Calculated properties

Formula	System	Theory	Remark	Result
amorphous 5:1:6 indium-gallium-zinc oxide	O atom (neighbours Ga at 1.83 Å (which has 4 O), In at 2.07 Å (5 O), In at 2.19 Å (6 O)), defect-free, quenched sample 2, 1 eV broadening, energy scale calibrated to ZnO's measured peak	r2SCAN with half a core hole	such values missed their lab check; a learned potential made the glass	O K-edge absorption onset at a cross section of 0.25 Mb 531.86 eV; center of mass of the O K-edge XAS spectrum between 528 and 548 eV 538.59 eV; energy of the 1st of 3 peaks in the oxygen K-edge X-ray absorption spectrum 535.3 eV; O K-edge photoabsorption peak location (no. 2 of 3) 536.9 eV; O K-edge photoabsorption peak location (no. 3 of 3) 541.1 eV
gas-phase reaction Ti(OMe)3(SMe) → Ti(OMe)3 + SMe	-	a collision-limit estimate on PBE0-D3(BJ)	not checked against measurements	log10 k<sub>∞</sub> (s⁻¹), upper bound, 200 °C -10.2; log10 k<sub>∞</sub> (s⁻¹), upper bound, 300 °C -4.8; log10 k<sub>∞</sub> (s⁻¹), upper bound, 400 °C -1.1
α-cristobalite SiO2(101) with 4.9 single silanols per nm²	band of the O-H stretch of hydrogen-bonded OH bonded to Si (the higher in wavenumber of 2 such; one mode per cell) at the reacting site before the step O-Hf(C5H5)(NMe2)2* → O-HfH(C5H5)(NMe2)* + MeN=CH2 (earlier: HfCp(NMe2)3 binds at O-H and loses NMe2 as HNMe2), 1.6 nm² cell	rev-vdW-DF2	such values missed their lab check in r2SCAN+rVV10	harmonic frequency 3344 cm⁻¹
cation-deficient wurtzite GaN with 2.08% of cation sites vacant to compensate Si on 6.25% of cation sites	stress-free, one quasi-random Ga44Si3N48 cell, single domain	HSE06	not checked against measurements	elastic constant C<sub>11</sub> 359 GPa; elastic constant C<sub>12</sub> 129 GPa; elastic constant C<sub>13</sub> 94 GPa; elastic constant C<sub>33</sub> 392 GPa; elastic constant C<sub>44</sub> 99 GPa
clean Pt(111) surface	O atom (bonded to 3 Pt of the surface) of the adsorbed product of the step RuO4 → RuO3* + O*, coverage 0.94 per nm²	r2SCAN on r2SCAN+rVV10 geometries	the program warned about the relaxation's electronic state; the product may have lower forms	Q<sub>Bader</sub> of O (ground state) -0.71 e; Bader charge of O with the core hole (hole charge included) -0.60 e; Bader electrons gained by the adsorbate upon core-hole creation (overestimates the charge transfer) 0.91
loss of Cl⁻ from GaF<sub>2</sub>Cl on gas-phase electron attachment to leave neutral GaF<sub>2</sub>	-	ωB97M-V//ωB97X-D3(BJ)	not checked against measurements	E<sub>th</sub> (thermochemical, 0 K) 0.51 eV
C substituting for O in a TiN(001)/monoclinic ZrO<sub>2</sub>(010)/TiN(001) stack carrying 5.5 extra O atoms per nm²	10.0 Å from the electrode's outer plane at interface 1, in the monoclinic ZrO2, at a site bonded to 3 Zr, 9.2×10¹³ per cm²	HSE06	one site in one model; another charge is nearly as low	stable charge state for E<sub>F</sub> at the electrode Fermi level -2 e; ΔN<sub>Bader</sub> of the electrode due to the defect (positive for electrons gained) -0.73; shortest bond distance from the C atom, to a neighboring Zr 2 Å; Bader partial charge of C -1.74 e
V_O with 2 added H near the a-Al<sub>2</sub>O<sub>3</sub>/a-InGa<sub>3</sub>Zn<sub>2</sub>O<sub>8</sub> interface	0.3 Å into the amorphous InGa3Zn2O8 from interface 1	TASK	one site in one model; one charge is only metastable; the same calculation in HSE06 missed its lab check	(+2/+1) charge transition level above the VBM of amorphous InGa<sub>3</sub>Zn<sub>2</sub>O<sub>8</sub> 4.36 eV
peroxide defect (q = +2) formed by hole self-trapping in amorphous In-Zn oxide with In:Zn = 2:1	on atoms within a few Å of an O site at the top of the valence band, originally bonded to Zn at 1.89 Å, In at 2.05 Å, Zn at 2.10 Å, In at 2.19 Å, Fermi level at the conduction band minimum, against the perfect film	HSE06	a learned potential made the glass; not checked against measurements, and a related check on crystals missed; one site in one model; includes a lasting rearrangement of the glass	E<sub>f</sub> (q = +2) 2.42 eV
step in which adsorbed CH<sub>3</sub>CH(CH<sub>3</sub>)NCHCHO and adsorbed O react to give adsorbed CH<sub>3</sub>CH(CH<sub>3</sub>)NCHCO and adsorbed OH on Ni(111)	-	RPBE//rev-vdW-DF2	not checked against measurements	reaction energy with each species adsorbed separately -0.10 eV
OH-terminated m-ZrO<sub>2</sub>(-111) (4.5 bridging OH nm⁻²)	F atom (in C2F3O2; bonded to C; one of 2 alike) of reacted CF3COOH (split into C2F3O2 (on Zr) and H (on O)), coverage 0.75 per nm²	HSE06 ΔSCF on r2SCAN+rVV10 geometries	its lab check passed, but had no case like this; other products may be lower	F 1s core-electron binding energy (CEBE) from the adsorbate-free substrate's vacuum level on a scale anchored to one measured line 693.58 eV
interstitial O at the 180° domain wall on (010) in polar orthorhombic (Pca21) HfO2	with the tetragonal pattern reversed and the polar layers in register, which is locally Pbca, charge -2, defect at (0, 0, 0.5) of the non-polar parent's cell, one defect per 53 Å² of wall, wall moving with oxygen crossing the cation plane	r2SCAN+rVV10	not checked against measurements	domain-wall propagation barrier in the absence of the defect, at equal wall area 0.826 eV
gaseous TiCp(OH)2	name: (cyclopentadienyl)dihydroxotitanium	PBE0-D3(BJ)//ωB97X-D3(BJ)	not checked against measurements	vertical IE 6.90 eV; adiabatic ionization potential 6.74 eV
aqueous cleavage of the Si-O bond of Si((CH2)3NH2)(OH)2-OSiH3 (a cluster model of a low-k film or a silane's monolayer) by HF	3 further explicit waters, etchant at 1 mol/L, associative path	PBE0-D3(BJ)/SMD//B3LYP-D4	this method missed its lab check	Gibbs free energy barrier at 25 °C (largest rise from the reactants or any preceding minimum) 58.0 kJ mol⁻¹; log10 of the per-bond transition state theory rate in s⁻¹ at 25 °C in 1 M etchant 2.6
the Al adatom on fcc Al(331)	in a larger cell of 135 sites, ideal cut	PBEsol	not checked against measurements	formation energy relative to the bulk 0.16 eV
B at the (21-31) twin boundary in hcp Ru	one solute atom per 0.93 nm²	r2SCAN	this method missed its lab check	solute binding energy at the most stable site relative to an interstitial site in bulk Ru, negative if bound -2.27 eV